Computed values

We ran transition-state theory on optB88-vdW//r2SCAN+rVV10 (no better than guessing on published processes) on the initial uptake of tetrakis(dimethylamido)hafnium after the inhibitor butylphosphonic acid (100 Pa; a layer with a one-molecule gap in each cell wherever it stays) on clean Ru(0001) compared with amorphous HfO₂ with an OH density of 6.7 nm⁻² (precursor supplied at 10 Pa) (remark: r2SCAN+rVV10 missed its lab check on sticking probabilities; first steps on ideal surfaces, not a film's selectivity; one patch of a glass that a learned potential made; the limits are for a further step that takes 1 s or no time; this approach missed its lab check on selectivity; uptake on HfO2 may be too high; uptake on Ru(0001) may be too low) and found that its lower bound on the uptake rate on Ru(0001) relative to that on HfO₂ at 150 °C, as log10 is -53.8, its lower bound on the uptake rate on Ru(0001) relative to that on HfO₂ at 250 °C, as log10 is -45.2, its upper limit of the common logarithm of the uptake rate on Ru(0001) divided by that on HfO₂, 150 °C is -10.5 and its upper limit of the common logarithm of the uptake rate on Ru(0001) divided by that on HfO₂, 250 °C is -10.2.